Relaxed structures from a DFT study of Ge on Y's site next to Ge on Y's site in Y2O3 (Ia-3); on the Y site with 6 O at a mean 2.28 Å and the Y site with 6 O at a mean 2.28 Å

They can include metastable forms, forms that only their symmetry keeps from distorting, and reference structures, such as a clean host or a free molecule. Many lattices were held, and may come from another functional. Learned potentials proposed many of the starting structures, and made any amorphous part.

A supercell with the defect (2 Ge, 96 O and 62 Y atoms, charge +1, net moment 1 μB), relaxed in HSE06:
160
Lattice="0 -10.6089 -10.6089 -10.6089 10.6089 0 10.6089 0 -10.6089" pbc="T T T"
Y 5.29 -5.283 -21.208
O 6.782 -6.68 -20.178
O 9.428 -8.991 -19.714
O 1.45 -1.167 -19.553
Y 7.617 -5.308 -18.563
Y -2.289 0.07 -18.55
Y 5.312 -2.643 -18.227
Y 0.006 2.664 -18.203
O 9.24 -6.314 -17.367
O 3.931 -4.257 -17.41
O 1.386 1.064 -17.374
O 6.357 -6.795 -17.291
O 1.042 -3.825 -17.284
O -1.077 -1.476 -17.326
O 6.803 -3.918 -16.952
O 3.839 -1.381 -16.95
O -1.495 1.384 -16.897
Y 7.961 -7.594 -15.901
Y 5.307 -5.303 -15.922
Y 2.656 -3.002 -15.918
Y -2.652 -2.313 -15.92
Y 0.004 -0.001 -15.908
Y 2.656 2.316 -15.896
O 3.821 -6.72 -14.865
O -1.489 -3.94 -14.875
O 1.486 -1.392 -14.87
O -3.879 1.386 -14.867
O 9.147 -3.878 -14.835
O 4.26 -3.831 -14.534
O -4.279 -1.494 -14.542
O 6.386 -1.487 -14.515
O 1.043 1.485 -14.525
O -1.035 3.845 -14.524
O 3.814 -9.684 -14.372
O 6.677 -6.351 -14.405
O 1.384 -4.277 -14.415
O -1.395 -1.057 -14.425
O 3.936 1.048 -14.409
Y 5.298 -7.937 -13.599
Y -0.005 -2.667 -13.611
Y -2.289 -5.34 -13.255
Y 2.998 -5.32 -13.263
Y -3.023 -0.003 -13.272
Y 2.301 -0.004 -13.263
Y 7.616 -0.037 -13.251
Y -2.297 5.314 -13.263
Y 0.082 -8.04 -12.957
Y -5.317 -2.669 -12.924
Y 5.296 -2.659 -12.917
Y -0.005 2.651 -12.914
O 1.97 -9.324 -12.227
O -6.885 -0.948 -12.248
O 1.39 -6.439 -12.103
O -3.938 -4.257 -12.113
O 6.693 -4.25 -12.086
O 3.922 -1.053 -12.104
O -1.4 1.042 -12.11
O 1.373 4.274 -12.114
O 4.282 -6.784 -11.981
O -1.042 -3.854 -11.99
O 1.036 -1.494 -11.996
O -4.281 1.49 -11.996
O 6.414 1.472 -11.998
O 4.261 3.835 -11.985
O -1.056 6.79 -11.999
O -1.458 -6.769 -11.678
O 3.81 -3.935 -11.661
O -3.89 -1.38 -11.664
O 6.79 -1.39 -11.651
O 1.481 1.382 -11.654
O -1.497 3.926 -11.652
Ge 10.398 -0.208 -10.688
Y 2.698 -7.66 -10.638
Y 0.004 -5.356 -10.61
Y -2.654 -3.011 -10.618
Y 2.644 -2.314 -10.619
Y -8.052 -2.247 -10.557
Y -5.313 0.035 -10.592
Y -0.006 -0.004 -10.621
Y 5.303 0.001 -10.612
Y -2.656 2.308 -10.617
Y 7.97 2.31 -10.555
Y 2.647 3.005 -10.616
Y -5.303 5.308 -10.603
Y -0.007 5.306 -10.608
Y -2.661 7.603 -10.634
O -1.401 9.367 -9.713
O 1.487 -3.946 -9.567
O -1.498 -1.391 -9.577
O -6.804 1.373 -9.554
O 3.81 1.386 -9.577
O -3.812 3.926 -9.557
O 1.487 6.671 -9.583
O -6.339 -1.488 -9.284
O 1.081 -6.832 -9.241
O -4.247 -3.812 -9.228
O 4.257 -1.495 -9.236
O -1.059 1.488 -9.239
O 1.034 3.818 -9.245
O -4.257 6.806 -9.231
O -1.375 -4.279 -9.134
O 1.377 -1.056 -9.139
O -3.941 1.033 -9.136
O 6.648 1.028 -9.105
O -6.688 4.243 -9.136
O 3.918 4.262 -9.123
O -1.396 6.399 -9.131
Y 0.007 -2.659 -8.314
Y -5.302 2.655 -8.291
Y 5.297 2.654 -8.302
Y 0.027 7.954 -8.271
Y 2.309 -5.31 -7.957
Y -2.298 -0.011 -7.966
Y 2.996 0 -7.985
Y -2.992 5.31 -7.955
Y 2.31 5.312 -7.971
Y -7.624 -0.001 -7.929
Y -0.005 2.657 -7.632
Y -5.304 7.954 -7.619
O -3.912 -1.041 -6.793
O 1.378 1.03 -6.847
O -1.375 4.258 -6.796
O -6.694 6.364 -6.764
O -3.939 9.568 -6.8
O 1.075 -3.764 -6.655
O -1.014 -1.478 -6.684
O -6.334 1.504 -6.662
O 4.259 1.483 -6.672
O -4.251 3.815 -6.684
O -1.487 1.372 -6.357
O 1.5 3.933 -6.391
O -3.821 6.685 -6.357
O 3.785 -1.375 -6.345
O -9.104 3.963 -6.324
Y 0.013 -5.26 -5.283
Y -2.625 -2.297 -5.312
Y -5.292 0.008 -5.298
Y 5.313 -0.022 -5.344
Y 0 0.091 -5.304
Y 2.608 2.332 -5.349
Y -2.641 2.997 -5.296
Y -5.292 5.288 -5.299
Y 0.005 5.281 -5.291
Y -7.896 7.62 -5.283
O -3.784 1.369 -4.24
O 0.893 1.701 -4.156
O -6.793 3.935 -4.238
O -1.052 3.803 -3.895
O -6.331 6.784 -3.927
O 1.758 -1.087 -3.789
O -1.328 -1.017 -3.822
O -3.921 4.248 -3.816
O -9.215 6.492 -3.777
Y -5.291 2.652 -2.984
Y -0.012 -2.58 -2.902
Ge 2.647 0.054 -2.7
Y -7.612 5.324 -2.637
O -1.223 0.807 -1.31
O -9.932 9.144 -1.06
O -6.815 6.75 -1.043
